compound; space group; case; theory; remark; result
GaAl₂B₂N₅(0 1 0) surface; Imm2; 7.1 Å thin film; r2SCAN+SOC; -; electron affinity 2.12 eV
PdIn₂; I4/mcm; -; LAK; -; formation energy -0.38 eV per atom
CsHS₂O₇(0 0 1) surface; P1̄; 8.6 Å thin film; DFT-PBEsol; -; ionization energy 7.11 eV
Ca4Pd2Au; R-3m; -; DFT-r2SCAN; -; density of states within about 0.2 eV of the Fermi level 0.421 states/eV per atom
MnGeS₄; C2/m; -; r2SCAN+rVV10; -; volume 19.0 Å³ per atom
TiGeO₄; P2₁2₁2; Ga incorporated on the Ge sublattice, on 1 of 8 sublattice sites; DFT-HSE06; doubtful: it includes the strain energy of another functional's geometry; substitution energy 2.20 eV
MgYPt₂; -; (110) film, thickness: approx. 7 Å; DFT-PBEsol; doubtful; density of states within about 0.2 eV of the Fermi level 0.301 states/eV per atom
Hf2Nb2CN2; Imm2; -; DFT-PBEsol; -; elastic Debye temperature 515.1 K